Simulation summary

We ran r²SCAN + spin-orbit coupling on electrons in the conduction band of Cr2 O8 Pt1 (#12) (remark: The undoped crystal's own electrons and holes change the coefficient by 10 μV/K or more up to 10¹⁹ per cm³ at 900 K, and the second set's often at heavier doping and lower temperature too. Those values hang on the gap, and on giving electrons and holes the same relaxation time. r2SCAN usually makes a gap too narrow. HSE06 gives these bands a gap of 2.12 eV) and found that its highest power factor over relaxation time (300 K) is 12 ×10¹⁰ W/(m K² s), its highest power factor over relaxation time (600 K) is 28 ×10¹⁰ W/(m K² s) and its highest power factor over relaxation time (900 K) is 36 ×10¹⁰ W/(m K² s).
When electrons in HfZrO4 (P-1) is calculated with PBEsol on HSE06 bands, the highest phonon energy is 100 meV.